r2SCAN+rVV10 run on K2AuAsS4 (P21/m, #11) (remark: another defect is cheaper) finished: lowest formation energy of an AB + BA antisite defect pair = 1.52 eV
DFT-PBEsol run on NaCl-type ScAs(100) finished: work function = 4.39 eV
DD-RSH-CAM, as a correction to r2SCAN run on δ′-SrSiO3(100) (remark: about 1.6 eV less on a face of like energy) finished: ionisation energy (DD-RSH-CAM) = 9.60 eV, electron affinity (EA) from the DD-RSH-CAM hybrid functional = 0.84 eV
DFT-r2SCAN run on Sr2CoReO6 (I4/m) finished: ΔHf = -2.34 eV per atom
DFT-r2SCAN run on Al7RuW12O48 (P1, #1) (remark: the magnetic order is undecided) finished: magnetization M = 0.01 μB per atom
DFT-r2SCAN run on Ga7Al24RuN32 (Cm, #8) finished: G = 118 GPa, modulus of elasticity in tension = 298 GPa
r2SCAN+rVV10 run on Sc3Tc (P63/mmc), (20-21) surface finished: surface energy = 1.35 J/m²
DFT-r2SCAN run on Pd6PbBi (P4/mmm, #123) finished: ΔHf = -0.27 eV per atom
G0W0@HSE06 run on ordered Sb2Te1.5Se1.5 (Cm, #8), start: HSE06 finished: lowest direct QP gap from one-shot GW starting from HSE06 = 0.36 eV, smallest vertical gap relative to the band gap Eg, both from HSE06-based G₀W₀ = 0.00 eV
DFT-r2SCAN run on CaPd2Al3 (P6/mmm, #191) finished: bulk modulus B0 = 103 GPa
DFT-r2SCAN run on NbNi9Sn2 (P4/mmm) finished: bulk modulus B0 = 198 GPa
DFT-r2SCAN run on Ga4GeC4 (P63mc, #186) finished: mean atomic volume = 12.3 Å3/atom
RPBE run on WCo(10-10) (P63/mmc, #194) finished: energy of nitrogen adsorption with the revised Perdew–Burke–Ernzerhof (RPBE) functional = -1.73 eV
r2SCAN+rVV10 run on Ti5Sn2N3(01-18) (R-3m, #166) finished: work function = 3.54 eV
r2SCAN+U run on FeV2O6 (P-1, #2) finished: largest local moment = 3.44 Bohr magnetons, magnetization = 0.00 T, energy of the lowest non-ferromagnetic order relative to the ferromagnetic state = -4 meV per magnetic atom
DFT-r2SCAN run on ReGe2 (C2/m, #12) finished: mean atomic volume = 16.1 Å3/atom